Calculated properties

When MnAu4Mg3 [I4/mmm] is calculated with DFT (r2SCAN), the magnetic moment is 0.54 μ_B/atom. When W2TiTe6 [P-6m2] is calculated with DFT (r2SCAN), the DOS near EF (about ±0.2 eV) is 0.164 states/eV per atom. We ran HSE06+D3 on CH3GeNO [Pnma, No. 62] (under 6 GPa) and found that its longest Ge bond length in the first coordination shell is 1.511 Å and its relative change in volume ΔV/V0 is -26.41 %. We ran r2SCAN+rVV10 on ordered Pb2CdO2Br0.5Cl1.5 [P1, No. 1] (biaxially strained by +0.75% in the (010) plane) and found that its effective mass of electrons is 0.48 mₑ. When C10H22MnN4O16P4 [P-1, No. 2] (under 2.5 GPa) is calculated with rVV10, the maximum site-projected spin moment is 4.292 Bohr magnetons. We ran DFT (r2SCAN) on In2Si2O7 [Fd-3m, No. 227] (+1.8% [001]/[110] shear strain) and found that its effective mass of electrons is 0.30 mₑ. We ran r2SCAN+D3(BJ) on Sb2Si3S9 [P6_3/m, No. 176] and found that its harmonic mean of the directional hole effective masses is 2.637 mₑ. When ordered Sn2CTe0.5Se0.5 [P-6m2, No. 187] is calculated with r2SCAN+rVV10, the mean atomic volume is 20.0 Å³ per atom. When ordered Si0.5Ge0.5 [I-4, No. 82] is calculated with DFT-PBEsol, the C13 is 53.83 GPa, the C33 is 137.6 GPa, the C44 is 67.75 GPa, the Poisson's ratio (Hill) is 0.222, the Vickers hardness HV from an empirical formula is 8.434 GPa and the polycrystalline longitudinal elastic wave velocity vl is 6.329 km s⁻¹. When Ni2Pd5 [C2/m, No. 12] is calculated with EAM (force field), the mean atomic volume is 13.9 Å³ per atom. When ZrGe3O8 [C2/m] is calculated with DFT-PBEsol, the harmonic mean of the directional hole effective masses is 1.522 mₑ. We ran WC on Sr2Rh2Ni [Immm, No. 71] and found that its DOS near EF (about ±0.2 eV) is 0.969 states/eV per atom. We ran DFT (r2SCAN) on AuNi2InSn4 [P-3m1] (+0.5% biaxial strain in the (11-20) plane) and found that its (11-20) out-of-plane strain is -0.434 %. We ran DFT (r2SCAN) on Sr4Pd8Bi3Sb [Fmm2, No. 42] (biaxially strained by +1.5% in the (010) plane) and found that its DOS near EF (about ±0.4 eV) is 0.439 states/eV per atom, its E_strained − E_unstrained is 3.287 meV per atom and its average in-plane normal stress (+ tensile, − compressive) is 1.349 GPa. When NaPbCoH6 [F-43m, No. 216] is calculated with MACE-MPA-0 (machine-learned potential) (remark: without LO-TO splitting), the top zone-centre optical mode is 1763 cm-1. When Bi2S2Se [R3m, No. 160] is calculated with r2SCAN+D3(BJ), the harmonic mean of the directional hole effective masses is 0.476 mₑ, the G_Hill is 21.57 GPa, the polycrystalline Young's modulus (Hill) is 53.75 GPa, the C11 is 93.67 GPa and the C12 is 26.54 GPa. We ran DFT (LDA) on zinc-blende WC and found that its DOS near EF (about ±0.2 eV) is 0.536 states/eV per atom and its avg. Fermi velocity vF is 4.282 10⁵ m/s. We ran DFT-PBEsol on Bi2SiN2O2 [P-3m1] and found that its mean atomic volume is 16.7 Å³ per atom. When Ba2Li6In [P-3m1, No. 164] (uniaxial [0001] strain of -1.5%) is calculated with hybrid DFT (HSE06), the mean atomic volume is 29.2 Å³ per atom. When Fr3RbCu4 [Pmmm, No. 47] (biaxially strained by +0.5% in the (001) plane) is calculated with vdW-DF2, the mean atomic volume is 45.5 Å³ per atom. When Ca2AuP [Cmcm] is calculated with DFT (r2SCAN), the ΔHf is -0.99 eV atom⁻¹. We ran DFT (r2SCAN) on BaSrSbBr [R3m, No. 160] and found that its effective mass of electrons is 0.43 mₑ. When fluorite-type SiO2 is calculated with DFT-PBEsol, the E − E(C2/m) is 1011 meV per atom. We ran MACE-MPA-0 (machine-learned potential) on Ba2PrRuO6 [P4/mmm, No. 123] (P4/mmm chemical order, 67% hetero-pairs) and found that its relative energy vs. Fm-3m ordering is 99.81 meV per atom. When SrSi2-type BaSi2 ((001) biaxial strain, ε∥ = +2.4%, ε⊥ = 0) is calculated with hybrid DFT (HSE06), the calculated band-gap energy is 0.36 eV. As measured, unstrained BaSi2 (orthorhombic) has a band gap of 1.3 eV (polycrystal, resistivity vs temperature). When KIBr2 [R-3m] is calculated with DFT (r2SCAN), the ΔHf is -1.17 eV atom⁻¹. When EuLiP [P6_3/mmc, No. 194] is calculated with DFT-PBEsol, the DOS near EF (about ±0.2 eV) is 1.528 states/eV per atom, the spin polarisation near the Fermi level is 99.37 % and the maximum site-projected spin moment is 6.572 Bohr magnetons. We ran DFT (r2SCAN) on WO3 [P-421m] (+0.5% biaxial strain in the (110) plane) (remark: doubtful) and found that its harmonic mean of the directional hole effective masses is 1.655 mₑ. When GdCdAsO [P4/nmm, No. 129] (biaxially strained by -1.6% in the (001) plane) is calculated with HLE17, the maximum site-projected spin moment is 6.576 Bohr magnetons. We ran DFT (r2SCAN) on ordered Zn0.875Mg0.125Se0.875Te0.125 [P3m1, No. 156] and found that its effective mass of electrons is 0.13 mₑ. When La4PdPt3Si4 [P1] (C2 order) is calculated with DFT-PBEsol, the DOS near EF (about ±0.4 eV) is 0.667 states/eV per atom. When FeSn5 [I4/mcm, No. 140] is calculated with DFT (r2SCAN), the transverse wave speed cT in a polycrystalline solid is 1.481 km s⁻¹ and the elastic Debye temperature θD is 171.6 K.